Simulation summary

Q: What does RPBE give for an O vacancy near the interface of nitrided SiO2 on Si(001) (0.2 Å into the amorphous SiO2 from interface 1, total charge 0, reaction: Si-Si + H2 → Si-H + H-Si) (remark: one path at one site in one model; an end point may not be fully relaxed; not checked against measurements)?
A: The forward reaction barrier is 1.38 eV, the activation energy for the reverse reaction, E_a,r is 1.58 eV and the energy of the final state relative to the initial state is -0.19 eV.

Q: What does DFT-HSE06 give for an undercoordinated C atom with three Si neighbours near the interface of 4H-SiC/SiO₂ on the polar faces of the 4H-SiC (0.8 Å into the 4H-SiC from interface 2, the C face, (000-1), of 4H-SiC against SiO2, total charge 0, reaction: C-H + H′2 → C-H′ + HH′) (remark: one path at one site in one model; this method missed its lab check)?
A: The forward reaction barrier is 3.42 eV, the activation energy for the reverse reaction, E_a,r is 3.42 eV and the energy of the final state relative to the initial state is 0.00 eV.